DFT results

NH<sub>2</sub>-functionalized α-cristobalite SiO<sub>2</sub>(101) (4.9 groups nm⁻²), inhibitor layer of butanethiol (bound by BuSH + NH2* → C4H9S* + NH3), in-plane cell area 1.63 nm²; r2SCAN+rVV10 (remark: this method missed its lab check on layers' densities and losses; the slab has a lower form; this layer may not form); saturation coverage θ<sub>sat</sub> (filled until no sites remain or further molecules gain over 0.5 eV less than the first) 4.9 molecules per nm²
C<sub>2</sub>H<sub>5</sub>* dissociation to CH<sub>3</sub>* and CH<sub>2</sub>* on the silicon-terminated hexagonal MoSi<sub>2</sub>(10-11) surface; rev-vdW-DF2 (remark: this method missed its lab check); reaction barrier measured from the adsorbed reactant 2.08 eV
formation of [Au(C<sub>3</sub>H<sub>4</sub>N<sub>2</sub>)(OH)(H<sub>2</sub>O)<sub>2</sub>]²⁺ from [Au(H<sub>2</sub>O)<sub>4</sub>]³⁺ and C<sub>3</sub>H<sub>3</sub>N<sub>2</sub>⁻ in aqueous solution with release of H<sub>2</sub>O, ligand, in any protonation state: imidazole; r2SCAN-D4/SMD//B3LYP-D4 with no outer waters (remark: the same calculation in ωB97M-V/SMD missed its lab check; the method's mean absolute error on like measurements is 8.8 log units); lg K for complex formation at 25 °C 56.0
gas-phase reaction IrCl(CO)2 → IrCl(CO) + CO; ωB97M-V//PBE0-D3(BJ) (remark: not checked against measurements; unsure, as CCSD(T) disagrees; spin-orbit coupling is treated only roughly); bond-breaking enthalpy at 298 K 223.8 kJ mol⁻¹; Gibbs free energy of reaction at 298 K and 1 bar 179 kJ mol⁻¹; Gibbs free energy of reaction at 500 K and 1 bar 148 kJ mol⁻¹; Gibbs free energy of reaction at 700 K and 1 bar 118 kJ mol⁻¹
amorphous InGaZnO4 (cooled at 270 K/ps), O atom (bonded to 3 In and 1 Zn; 2.73 Å from the defect) at interstitial H (charge -1; as H on metal; nearest metals In at 1.8 Å, In at 1.9 Å, In at 2.6 Å, Zn at 3.2 Å and In at 3.6 Å); LAK on r2SCAN geometries (remark: such values missed their lab check; a learned potential made the glass; usually not the lowest form at this charge); oxygen-17 quadrupolar coupling C_Q -2.60 MHz
CH<sub>3</sub>C(CH<sub>3</sub>)O* on Co(0001); rev-vdW-DF2; shortest C–Co bond length between adsorbate and surface 2.01 Å; shortest O–Co bond length between adsorbate and surface 2.02 Å; d_C–C of the adsorbed species 1.51 Å; intra-adsorbate C–O bond length 1.38 Å
In-Ga-Zn oxide (amorphous, 3:1:1 metal atomic ratio), O atom (bonded to 3 In and 1 Zn at 2.05 to 2.15 Å), undefected host, quenched structure no. 1; r²SCAN (remark: such values missed their lab check; a learned potential made the glass); oxygen-17 quadrupolar coupling C_Q 3.69 MHz; EFG asymmetry parameter η 0.52
perovskite CaTiO3 with 1 Mg for Ti and 2 Ta for Ti in 8 formula units, lowest arrangement found, stress-free, space group P1, pseudocubic axes a ≤ b ≤ c; LDA (remark: the same calculation in r2SCAN+rVV10 missed its lab check; the cell is polar, so this may be a frozen ferroelectric's response); soft-mode frequency ω<sub>s</sub> in the a direction 60 cm^-1; soft-mode frequency along the b axis 60 cm^-1; soft-mode frequency (E ∥ c) 137 cm^-1; soft-mode dielectric strength normalised to the sum over all polar phonons (E ∥ a) 0.26; ratio of the soft-mode dielectric strength to the ionic permittivity along b 0.42; soft-mode fraction of the ionic dielectric constant along c 0.14
otherwise uncovered (11-20) surface of GaN, reaction H2(g) + Cl* → H* + HCl(g) (exchange with a surface group; the molecule's H atom bonds to the surface group's Cl atom, and the rest of the molecule stays on the surface) at a surface Ga atom, with an H-terminated N neighbour, 1.14 nm² supercell; r2SCAN+rVV10 (remark: the saddle covers only part of the step); difference in zero-point energy between the transition state and the adsorbed state -0.06 eV; zero-point vibrational energy (ZPVE) correction to the TS energy, relative to the separated reactants 0.04 eV
(0001)-oriented α-Al<sub>2</sub>O<sub>3</sub> with its surface hydroxylated to 15.3 bridging OH per nm², B atom (in BCl2; bonded to 2 Cl, and to O of the surface) of the adsorbed product of the step O-H* + BCl3 → O-BCl2* + HCl, adsorbed at an areal density of 0.73/nm²; r2SCAN ΔSCF on r2SCAN+rVV10 geometries (remark: not checked against measurements; the product may have lower forms; less sure, as electrons probably drifted into a level that the hole pulls down); B 1s CLS relative to B coordinated to 3 Cl in an isolated BCl<sub>3</sub> molecule -2.42 eV; final-state component ΔE<sub>final</sub> of the B 1s shift from B bonded to 3 Cl in BCl<sub>3</sub> gas -0.77 eV
Ir(111) with a quarter monolayer of O adsorbed at fcc hollows in a (2×2) pattern, C atom (in C2H5O; bonded to 3 H and C) of reacted Si(OEt)4 (split into C6H15O3Si (on Ir and O) and C2H5O (on Ir)), adsorbed at an areal density of 0.98/nm²; r2SCAN ΔSCF on r2SCAN+rVV10 geometries (remark: not checked against measurements; other products may be lower); core-level C 1s binding-energy shift (relative to C bonded to 3 H and C in gaseous Si(OEt)4, after adding the adsorbate-free surface's work function) -1.16 eV; initial-state part of the C 1s shift (relative to C bonded to 3 H and C in gaseous Si(OEt)4, after adding the adsorbate-free surface's work function) 0.90 eV; final-state (screening) part of the C 1s shift (relative to C bonded to 3 H and C in gaseous Si(OEt)4, after adding the adsorbate-free surface's work function) -2.06 eV
Au adatom on free-standing monolayer SnSe (puckered); HSE (remark: such sites, shapes and spins missed their lab check); net spin magnetic moment (q = +1) 0.0 μB; nearest-neighbor distance of the Au atom (to Se) in the +1 charge state 2.45 Å; perpendicular height of the Au atom above the sheet's outermost atomic plane for q = +1 0.22 Å; Bader charge of Au for the defect in charge state +1 -0.16 e; net spin magnetic moment (q = 0) 1 μB; nearest-neighbor distance of the Au atom (to Se) in the 0 charge state 2.54 Å
gaseous tetraethylgermane (GeEt4), C atom (bonded to 3 H and C; one of 4 alike), isolated, in vacuum; PBEsol ΔSCF on r2SCAN+rVV10 geometries; C 1s binding energy (referenced to the vacuum level, calibrated to one measured line) 290.37 eV; C 1s CLS relative to C coordinated to 4 H in an isolated CH<sub>4</sub> molecule -0.47 eV
interstitial O<sub>2</sub> molecule in amorphous In-Ga-Zn oxide (In:Ga:Zn = 4:2:3), at a site beside a void where it rests at charge 0 as a triplet O2 molecule, with O bonded to Zn at 2.35 Å, and O bonded to Zn at 2.41 Å; HSE06 (relaxed in HSE06) (remark: a learned potential made the glass; not checked against measurements, and a related check on crystals missed; one site in one model); effective U of the defect 0.68 eV
NiAl (#221), interstitial O atom (O<sub>i</sub>); RPBE (remark: not checked against measurements); ΔE<sub>f</sub> relative to the most stable O site (Ni-rich limit set by E<sub>f</sub> = 0 for a native defect) 0.37 eV; ΔE<sub>f</sub> relative to the most stable O site (Al-rich limit set by E<sub>f</sub> = 0 for a native defect) 1.28 eV; formation energy relative to the most stable O site, at the midpoint of the chemical potential range 0.83 eV
OH- and H-passivated Si(100)-(2×1) with one of each on every dimer and the OH groups lined up on a single side of the row, reaction OH* + BuSH → SBu* + H2O (BuSH = butanethiol), in-plane cell area 1.18 nm²; r2SCAN+rVV10 (remark: not checked against measurements); ΔE<sub>r</sub> for forming the adsorbed products from the non-interacting reactants -0.61 eV; ΔE, separated reactants → separated products -0.10 eV; E(separated products) − E(separated reactants), with the surface annealed -0.21 eV; energy cost of desorbing the volatile by-product 0.51 eV
beta-Si3N4 (P63/m), Mg on Si's site, charge -1, spin 1/2, about Cs symmetry, nucleus: Si with 4 N at 1.64 to 1.77 Å, 3.52 Å from the atom with the most spin, mean of 2 alike; r2SCAN on HSE06 geometries (remark: the isotropic part lacks core polarization); isotropic ²⁹Si hyperfine parameter A<sub>iso</sub> 4.05 MHz; silicon-29 dipolar hyperfine coupling constant (A∥ − A<sub>iso</sub>)/2 -0.38 MHz
gaseous GeH3NHNH2; ωB97X-D3(BJ); permanent electric dipole moment (μ) 1.90 D
wurtzite AlN with Gd on 8.33% of the cation sites, (0001) film at -3% biaxial strain, one quasi-random Al44Gd4N48 cell; r2SCAN+rVV10 (remark: not checked against measurements); unit-cell dimension a 3.074 Å; c-axis lattice parameter 5.136 Å
the aqueous cleavage of the Si-O bond of Si(OH)-O at a corner of the cube Si8O12, whose other corners bear H (a cluster model of SiO2) by F⁻, 3 further explicit waters, etchant at 1 mol/L, associative path; r2SCAN-D4/SMD//B3LYP-D4 (remark: this method missed its lab check); Gibbs free energy of the reactant complex relative to the separated reactants at 25 °C -6.4 kJ mol⁻¹; Gibbs free energy change at 25 °C from the separated reactants to transition state 1 (Si-F bond-forming step) 112.6 kJ mol⁻¹; free energy ΔG of the reaction intermediate referenced to infinitely separated reactants (adduct, 25 °C) -0.3 kJ mol⁻¹; ΔG of TS2 vs. separated reactants (Si–O cleavage, 25 °C) 53.7 kJ mol⁻¹; ΔG(separated reactants → product complex) at 25 °C 13.6 kJ mol⁻¹
formation of CHCHCHC* and C* from CCHCHCHC* on the Si-terminated (021) facet of TiSi<sub>2</sub> in the C49 structure (axis convention a < c < b); r2SCAN+rVV10//rev-vdW-DF2 (remark: the same calculation in rev-vdW-DF2 missed its lab check); reaction barrier measured from the adsorbed reactant 1.11 eV
gas-phase reaction GaH2(OMe) → GaH + MeOH; PBE0-D3(BJ) (remark: not checked against measurements); reaction enthalpy change, ΔH<sub>rxn</sub> (298 K) 126.7 kJ mol⁻¹; entropy change of the reaction at 298 K and 1 bar 135 J/(mol K)
NH3 adsorbed on Si-terminated TiSi(210) (axes b < c < a); rev-vdW-DF2 (remark: this method missed its lab check on binding energies); ΔG<sub>ads</sub> (harmonic approximation, 200 °C, 10 Pa) -0.07 eV; ΔG<sub>ads</sub> (harmonic approximation, 300 °C, 10 Pa) 0.15 eV; ΔG<sub>ads</sub> (harmonic approximation, 400 °C, 10 Pa) 0.36 eV
single gas-phase pair of neutral Zr and Cd atoms, head-on impact, CM-frame energies, lowest electronic state obtained; scalar-relativistic LDA (remark: not checked against measurements); distance of closest approach at 1 eV 2.170 Å; distance of closest approach at 3 eV 2.007 Å; distance of closest approach at 10 eV 1.747 Å; distance of closest approach at 30 eV 1.473 Å; distance of closest approach at 100 eV 1.173 Å; distance of closest approach at 300 eV 0.925 Å